tetragonal AlGaN₂ (P-4m2) was studied in HSE06@PBE, where its calculated minimum direct energy gap equals 4.056 eV.

Within LDA, wurtzite zinc sulfide (+0.75% biaxial strain in the (0001) plane) is found to have an energy relative to the unstrained structure of 0.951 meV per atom and a mean in-plane stress σ∥ (positive = tensile) of 1.258 GPa.

CuAu-ordered AsGa₂P (+1.5% biaxial strain in the (001) plane) was studied in PBEsol, where its strain component in the direction normal to (001) equals -1.375 %.

Within PBEsol, ScInN2 (P-4m2) is found to have a harmonic average of the effective mass of holes over crystal directions of 1.104 m0, a Hill shear modulus of 44.05 GPa, an E_Hill of 119.7 GPa, an elastic stiffness coefficient c11 of 232.5 GPa and an elastic stiffness coefficient c12 of 76.48 GPa.